First-principles data

r2SCAN gives Mg3Sc2 (R-3m, No. 166) an electrons per atom (filled shells, Sc 3d) of 2.0 and a band centre from the Fermi level (filled shells, Sc 3d) of -0.90 eV.